At the r2SCAN+rVV10 + harmonic transition-state theory on rescaled r2SCAN geometries and vibrations level, migration of the fluorine interstitial in TiSi in Pnma, #62 (in the fastest direction, along [010]) (remark: not checked against measurements; most of the impurity would be trapped at vacancies, so a measured diffusivity would be lower) shows a log10 diffusivity (m²/s, T = 100 °C) of -17.5, a log10 diffusivity (m²/s, T = 400 °C) of -12.5, a log10 diffusivity (m²/s, T = 800 °C) of -10.2, an apparent activation energy of the diffusion coefficient at 400 °C of 0.83 eV and a base-10 logarithm of the Arrhenius prefactor for diffusion in m²/s at 400 °C of -6.3.
According to PBEsol + harmonic transition-state theory on rescaled r2SCAN geometries and vibrations, migration of the carbon interstitial in AlOs in Pm$\bar{3}$m, #221 (remark: not checked against measurements) has a log10 diffusivity (m²/s, T = 100 °C) of -30.4, a log10 diffusivity (m²/s, T = 400 °C) of -19.7, a log10 diffusivity (m²/s, T = 800 °C) of -14.7, an apparent activation energy of the diffusion coefficient at 400 °C of 1.78 eV and a base-10 logarithm of the Arrhenius prefactor for diffusion in m²/s at 400 °C of -6.4.
According to PBEsol + harmonic transition-state theory on rescaled r2SCAN geometries and vibrations, migration of the nitrogen interstitial in Pd$_2$Si in P$\bar{6}$2m, #189 (in the fastest direction, along [001]) (remark: not checked against measurements; one saddle of the network is mostly a move of host atoms, with an assumed prefactor) has a log10 diffusivity (m²/s, T = 100 °C) of -21.8, a log10 diffusivity (m²/s, T = 400 °C) of -15.1, a log10 diffusivity (m²/s, T = 800 °C) of -12.0, an apparent activation energy of the diffusion coefficient at 400 °C of 1.11 eV and a base-10 logarithm of the Arrhenius prefactor for diffusion in m²/s at 400 °C of -6.8.
According to r2SCAN + harmonic transition-state theory, F migration by the interstitial mechanism in AuAl2 in Fm-3m (remark: not checked against measurements; the barrier differs much at the rougher settings that chose the path; in at least one functional the barrier is too small to resolve) has a log10 diffusivity (m²/s, T = 100 °C) of -9.6, a log10 diffusivity (m²/s, T = 400 °C) of -8.4, a log10 diffusivity (m²/s, T = 800 °C) of -7.8, an apparent activation energy of the diffusion coefficient at 400 °C of 0.19 eV and a base-10 logarithm of the Arrhenius prefactor for diffusion in m²/s at 400 °C of -6.9.
According to r2SCAN + harmonic transition-state theory, migration of the sulfur interstitial in Mo in Im$\bar{3}$m, #229 (remark: not checked against measurements; the barrier differs much at the rougher settings that chose the path; most of the impurity would be trapped at vacancies, so a measured diffusivity would be lower) has a log10 diffusivity (m²/s, T = 100 °C) of -10.9, a log10 diffusivity (m²/s, T = 400 °C) of -9.3, a log10 diffusivity (m²/s, T = 800 °C) of -8.6, an apparent activation energy of the diffusion coefficient at 400 °C of 0.26 eV and a base-10 logarithm of the Arrhenius prefactor for diffusion in m²/s at 400 °C of -7.4.
According to PBEsol + harmonic transition-state theory on rescaled r2SCAN geometries and vibrations, migration of the fluorine interstitial in Ni$_3$Si in Pm$\bar{3}$m, #221 (remark: not checked against measurements; most of the impurity would be trapped at vacancies, so a measured diffusivity would be lower) has a log10 diffusivity (m²/s, T = 100 °C) of -18.6, a log10 diffusivity (m²/s, T = 400 °C) of -13.0, a log10 diffusivity (m²/s, T = 800 °C) of -10.4, an apparent activation energy of the diffusion coefficient at 400 °C of 0.94 eV and a base-10 logarithm of the Arrhenius prefactor for diffusion in m²/s at 400 °C of -6.0.
According to r2SCAN+rVV10 + harmonic transition-state theory on rescaled r2SCAN geometries and vibrations, I migration by the interstitial mechanism in CuAl2 in I4/mcm (on the way I takes a site of Al and pushes that atom out, in the slowest direction, within the (001) plane) (remark: not checked against measurements; the small cell strains the interstitial, raising its energy; the small cell strains the saddle, raising its energy; the whole cell distorts at a saddle, so it may depend much on the cell's size; one saddle of the network is mostly a move of host atoms, with an assumed prefactor; most of the impurity would be trapped at vacancies, so a measured diffusivity would be lower) has a log10 diffusivity (m²/s, T = 100 °C) of -27.4, a log10 diffusivity (m²/s, T = 400 °C) of -18.2, a log10 diffusivity (m²/s, T = 800 °C) of -13.9, an apparent activation energy of the diffusion coefficient at 400 °C of 1.53 eV and a base-10 logarithm of the Arrhenius prefactor for diffusion in m²/s at 400 °C of -6.8.
At the PBEsol + harmonic transition-state theory on rescaled r2SCAN geometries and vibrations level, migration of the oxygen interstitial in Pt in Fm$\bar{3}$m, #225 (remark: the same calculation in r2SCAN missed its lab check on diffusivities; run without spin, though r2SCAN would give the crystal moments; most of the impurity would be trapped at vacancies, so a measured diffusivity would be lower) shows a log10 diffusivity (m²/s, T = 100 °C) of -27.2, a log10 diffusivity (m²/s, T = 400 °C) of -17.7, a log10 diffusivity (m²/s, T = 800 °C) of -13.3, an apparent activation energy of the diffusion coefficient at 400 °C of 1.58 eV and a base-10 logarithm of the Arrhenius prefactor for diffusion in m²/s at 400 °C of -5.9.
At the RPBE + harmonic transition-state theory on rescaled r2SCAN geometries and vibrations level, migration of the fluorine interstitial in ScAl$_3$ in Pm$\bar{3}$m, #221 (remark: not checked against measurements) shows a log10 diffusivity (m²/s, T = 100 °C) of -13.2, a log10 diffusivity (m²/s, T = 400 °C) of -10.3, a log10 diffusivity (m²/s, T = 800 °C) of -8.9, an apparent activation energy of the diffusion coefficient at 400 °C of 0.48 eV and a base-10 logarithm of the Arrhenius prefactor for diffusion in m²/s at 400 °C of -6.6.
At the r2SCAN+rVV10 + harmonic transition-state theory on rescaled r2SCAN geometries and vibrations level, Cl migration by the interstitial mechanism in TaN in P-62m (at rest Cl takes a site of N and pushes that atom out, in the slowest direction, nearly isotropic) (remark: not checked against measurements; the small cell strains the interstitial, raising its energy; the small cell strains the saddle, raising its energy; one saddle of the network is mostly a move of host atoms, with an assumed prefactor; a lower path may have been missed; most of the impurity would be trapped at vacancies, so a measured diffusivity would be lower) shows a log10 diffusivity (m²/s, T = 100 °C) of -63.6, a log10 diffusivity (m²/s, T = 400 °C) of -38.0, a log10 diffusivity (m²/s, T = 800 °C) of -26.2, an apparent activation energy of the diffusion coefficient at 400 °C of 4.24 eV and a base-10 logarithm of the Arrhenius prefactor for diffusion in m²/s at 400 °C of -6.2.
At the r2SCAN + harmonic transition-state theory level, migration of the carbon interstitial in Ru in P6$_3$/mmc, #194 (in the slowest direction, within the (001) plane) (remark: this method missed its lab check on diffusivities) shows a log10 diffusivity (m²/s, T = 100 °C) of -27.2, a log10 diffusivity (m²/s, T = 400 °C) of -17.8, a log10 diffusivity (m²/s, T = 800 °C) of -13.4, an apparent activation energy of the diffusion coefficient at 400 °C of 1.56 eV and a base-10 logarithm of the Arrhenius prefactor for diffusion in m²/s at 400 °C of -6.1.
At the r2SCAN+rVV10 + harmonic transition-state theory on rescaled r2SCAN geometries and vibrations level, migration of the hydrogen interstitial in ZrSi$_2$ in Cmcm, #63 (no tunneling, in the fastest direction, along [100]) (remark: not checked against measurements; most of the impurity would be trapped at vacancies, so a measured diffusivity would be lower) shows a log10 diffusivity (m²/s, T = 100 °C) of -10.5, a log10 diffusivity (m²/s, T = 400 °C) of -8.5, a log10 diffusivity (m²/s, T = 800 °C) of -7.6, an apparent activation energy of the diffusion coefficient at 400 °C of 0.33 eV and a base-10 logarithm of the Arrhenius prefactor for diffusion in m²/s at 400 °C of -6.0.